Formula	Space group	System	Functional	Result
Sn4Au2Pd	C2/m, monoclinic	(010) face, t_film = 6.3 Å	r²SCAN	mean distance to the nearest neighbour 2.699 Å; distance between the film's outermost nuclei 5.112 Å; shortest distance between two atoms 2.648 Å
ordered ZrSe0.75Te1.25	Pm, monoclinic	two-dimensional crystal, thickness of 2 layers	r2SCAN+D3(BJ)	mean distance to the nearest neighbour 2.775 Å; height between the outermost atoms 10.26 Å; mean spacing of the layers 6.599 Å
Sn5Se6	C2/m, monoclinic	(010) face, t_film = 18.4 Å	GGA-PBEsol	mean distance to the nearest neighbour 2.774 Å; distance between the film's outermost nuclei 16.34 Å; shortest distance between two atoms 2.576 Å
Al2Au7Mg	I4/mmm, tetragonal	(110) face, t_film = 6.4 Å	r²SCAN	mean distance to the nearest neighbour 2.633 Å; distance between the film's outermost nuclei 4.354 Å; shortest distance between two atoms 2.565 Å
CrAsTe	P213, cubic	(001) face, t_film = 12.5 Å	GGA-PBEsol	mean distance to the nearest neighbour 2.521 Å; distance between the film's outermost nuclei 10.99 Å; shortest distance between two atoms 2.403 Å
PtNi3	I4/mmm	(100) surface, 7.2 Å film	r²SCAN	mean distance to the nearest neighbour 2.493 Å; distance between the film's outermost nuclei 5.414 Å; shortest distance between two atoms 2.462 Å
CsScCdBr6	P312	(11-20) surface, 14.0 Å film	GGA-PBEsol	mean distance to the nearest neighbour 2.703 Å; distance between the film's outermost nuclei 13.77 Å; shortest distance between two atoms 2.451 Å
SnRbCl3	Amm2, orthorhombic	(010) face, t_film = 15.2 Å	GGA-PBEsol	mean distance to the nearest neighbour 2.754 Å; distance between the film's outermost nuclei 13.64 Å; shortest distance between two atoms 2.521 Å